r2SCAN predicts that RbZnP3O9 (R32) has a Rb 4p electron count per atom (filled states) of 6.0, a centroid of the occupied Rb 4p PDOS (E_VBM = 0) of -8.16 eV, a Zn 3d electron count per atom (filled states) of 10, a centroid of the occupied Zn 3d PDOS (E_VBM = 0) of -2.94 eV, a P 3p electron count per atom (filled states) of 1.1 and a centroid of the occupied P 3p PDOS (E_VBM = 0) of -5.56 eV.

r2SCAN predicts that Ca2CoGa4Ge2 (I4/mmm) has a Ge 4s electron count per atom (filled states) of 1.5, a germanium 4s band centre (filled states only, Fermi level at zero) of -8.24 eV, a Ge 4p electron count per atom (filled states) of 3.4 and a germanium 4p band centre (filled states only, Fermi level at zero) of -2.47 eV.

r2SCAN predicts that V2SrBa2O8 (R-3m) has a Ba 5p electron count per atom (filled states) of 5.9, a centroid of the occupied Ba 5p PDOS (E_VBM = 0) of -10.06 eV, a V 3d electron count per atom (filled states) of 3.0, a centroid of the occupied V 3d PDOS (E_VBM = 0) of -2.61 eV, an O 2p electron count per atom (filled states) of 5.0 and a centroid of the occupied O 2p PDOS (E_VBM = 0) of -1.56 eV.

r2SCAN predicts that Au7Cu5La (Imm2) has a La 5d electron count per atom (filled states) of 2.2, a lanthanum 5d band centre (filled states only, Fermi level at zero) of -3.58 eV, a La 4f electron count per atom (filled states) of 0.2, a lanthanum 4f band centre (filled states only, Fermi level at zero) of -2.83 eV, a Cu 3d electron count per atom (filled states) of 9.8 and a copper 3d band centre (filled states only, Fermi level at zero) of -2.67 eV.

r2SCAN gives PdNi2Si2 (C2/m) a Ni 3d electron count per atom (filled states) of 8.9, a nickel 3d band centre (filled states only, Fermi level at zero) of -2.57 eV, a Pd 4d electron count per atom (filled states) of 9.3, a palladium 4d band centre (filled states only, Fermi level at zero) of -3.98 eV, a Si 3p electron count per atom (filled states) of 2.9 and a silicon 3p band centre (filled states only, Fermi level at zero) of -4.95 eV.

r2SCAN gives Ti3Ni4Si4 (Immm) a Ti 3d electron count per atom (filled states) of 3.0, a titanium 3d band centre (filled states only, Fermi level at zero) of -2.27 eV, a Ni 3d electron count per atom (filled states) of 8.9, a nickel 3d band centre (filled states only, Fermi level at zero) of -2.74 eV, a Si 3p electron count per atom (filled states) of 3.2 and a silicon 3p band centre (filled states only, Fermi level at zero) of -4.04 eV.

r2SCAN gives Ag3GaP2O8 (C2/m) a P 3p electron count per atom (filled states) of 1.1, a centroid of the occupied P 3p PDOS (E_VBM = 0) of -6.00 eV, an O 2p electron count per atom (filled states) of 5.0 and a centroid of the occupied O 2p PDOS (E_VBM = 0) of -3.72 eV.

r2SCAN predicts that AgScSb2 (P4/nmm) has a Sb 5p electron count per atom (filled states) of 3.7 and an antimony 5p band centre (filled states only, Fermi level at zero) of -3.11 eV.

r2SCAN+U gives PuCs2I2Br4 (C2/m) a Cs 5p electron count per atom (filled states) of 6.0, a centroid of the occupied Cs 5p PDOS (E_VBM = 0) of -7.04 eV, a Pu 6d electron count per atom (filled states) of 2.4, a Pu 5f electron count per atom (filled states) of 4.9, a centroid of the occupied Pu 5f PDOS (E_VBM = 0) of -1.81 eV and an I 5p electron count per atom (filled states) of 5.3.

r2SCAN gives PdAuZn2 (Pmma) a Pd 4d electron count per atom (filled states) of 9.6, a palladium 4d band centre (filled states only, Fermi level at zero) of -3.18 eV, an Au 5d electron count per atom (filled states) of 9.8, a gold 5d band centre (filled states only, Fermi level at zero) of -5.18 eV, a Zn 3d electron count per atom (filled states) of 10 and a zinc 3d band centre (filled states only, Fermi level at zero) of -7.65 eV.

r2SCAN+rVV10 predicts that AgTl2Rb3Br6 (C2/m) has a Rb 4p electron count per atom (filled states) of 6.0, a centroid of the occupied Rb 4p PDOS (E_VBM = 0) of -9.68 eV, a Tl 6s electron count per atom (filled states) of 2.0, a centroid of the occupied Tl 6s PDOS (E_VBM = 0) of -3.32 eV, a Tl 6p electron count per atom (filled states) of 0.9 and an Ag 4d electron count per atom (filled states) of 10.

r2SCAN gives Sn2Ga2Ca3 (Immm) a Ga 4s electron count per atom (filled states) of 1.2, a gallium 4s band centre (filled states only, Fermi level at zero) of -7.04 eV, a Ga 4p electron count per atom (filled states) of 2.7, a gallium 4p band centre (filled states only, Fermi level at zero) of -2.89 eV, a Sn 5s electron count per atom (filled states) of 1.5 and a tin 5s band centre (filled states only, Fermi level at zero) of -7.50 eV.

r2SCAN gives AgPd8La3 (R3m) a La 5d electron count per atom (filled states) of 2.1, a lanthanum 5d band centre (filled states only, Fermi level at zero) of -2.85 eV, a La 4f electron count per atom (filled states) of 0.2, a lanthanum 4f band centre (filled states only, Fermi level at zero) of -2.43 eV, a Pd 4d electron count per atom (filled states) of 9.3 and a palladium 4d band centre (filled states only, Fermi level at zero) of -2.93 eV.

r2SCAN+rVV10 gives C24H35I2NO5 (P1) a N 2p electron count per atom (filled states) of 2.9, a centroid of the occupied N 2p PDOS (E_VBM = 0) of -7.12 eV, an I 5p electron count per atom (filled states) of 5.3 and a centroid of the occupied I 5p PDOS (E_VBM = 0) of -0.62 eV.

r2SCAN+rVV10 predicts that Ba5Au2N2 (C2/m) has a Ba 5p electron count per atom (filled states) of 6.0, a barium 5p band centre (filled states only, Fermi level at zero) of -13.48 eV, an Au 5d electron count per atom (filled states) of 9.9, a gold 5d band centre (filled states only, Fermi level at zero) of -4.58 eV, a N 2p electron count per atom (filled states) of 4.7 and a nitrogen 2p band centre (filled states only, Fermi level at zero) of -1.36 eV.

r2SCAN gives Ga6CoSr (P4/mmm) a Co 3d electron count per atom (filled states) of 8.0, a cobalt 3d band centre (filled states only, Fermi level at zero) of -1.22 eV, a Ga 4s electron count per atom (filled states) of 1.1, a gallium 4s band centre (filled states only, Fermi level at zero) of -6.55 eV, a Ga 4p electron count per atom (filled states) of 2.2 and a gallium 4p band centre (filled states only, Fermi level at zero) of -3.44 eV.